Computed values

Formula & Space group & System & Method & Result \\
\hline
O3-NaRhO2 & - & +1.5% (0001) biaxial strain & PET-OMat-S (machine-learned potential) & strain energy per atom 4.295 meV per atom; ⟨σ∥⟩ (tension positive) 4.106 GPa \\
Pb2CuWO6 & I4/m, #87 & +2% uniaxial strain parallel to [001] & PET-OMat-S (machine-learned potential) & strain energy per atom 1.304 meV per atom; stress along the uniaxial loading direction (positive for tension) 1.525 GPa \\
stishovite (SiO2) & P42/mnm, #136 & uniaxially strained by +2.4% along [110], zero transverse strain & BKS (force field) & strain energy per atom 9.125 meV per atom; stress along the uniaxial loading direction (positive for tension) 15.28 GPa \\
Fe2Ni & P-3m1, #164 & +1.5% (10-10) biaxial strain & PET-OMat-S (machine-learned potential) & strain energy per atom 4.096 meV per atom; ⟨σ∥⟩ (tension positive) 3.739 GPa \\
hexagonal diamond Si & P63/mmc, #194 & +1.2% uniaxial strain parallel to [1-100] & modified Tersoff (force field) & strain energy per atom 1.577 meV per atom; stress along the uniaxial loading direction (positive for tension) 2.092 GPa \\
Sc2InN3 & P-3m1, #164 & +1% uniaxial strain parallel to [0001] & CHGNet 0.3.0+D3(BJ) (machine-learned potential) & strain energy per atom 0.516 meV per atom; stress along the uniaxial loading direction (positive for tension) 1.450 GPa \\
Fe2Co4InSi & R-3m, #166 & +1% (0001) biaxial strain & MACE-MPA-0 (machine-learned potential) & strain energy per atom 2.782 meV per atom; ⟨σ∥⟩ (tension positive) 3.623 GPa \\
PbZnSSe & P3m1, #156 & +0.75% uniaxial strain parallel to [1-100] & MACE-MPA-0+D3(BJ) (machine-learned potential) & strain energy per atom 0.171 meV per atom; stress along the uniaxial loading direction (positive for tension) 0.290 GPa \\
Sc3InN4 & C2/m & +2% biaxial strain in the (001) plane & PBEsol & strain energy per atom 11.03 meV per atom; ⟨σ∥⟩ (tension positive) 7.402 GPa \\
B20 CoSi & P213, #198 & -2% uniaxial strain parallel to [001] & PET-OMat-S (machine-learned potential) & strain energy per atom 4.057 meV per atom; stress along the uniaxial loading direction (positive for tension) -6.145 GPa \\
Ge3SiO8 & P2/m, #10 & ε_biax = +2% in the (100) plane, all other strains zero & PET-MAD-S 1.6+D3(BJ) (machine-learned potential) & strain energy per atom 13.76 meV per atom; ⟨σ∥⟩ (tension positive) 11.96 GPa \\
Nb3V2N5 & Amm2, #38 & +2% (100) biaxial strain & PET-OMat-S (machine-learned potential) & strain energy per atom 17.06 meV per atom; ⟨σ∥⟩ (tension positive) 12.90 GPa \\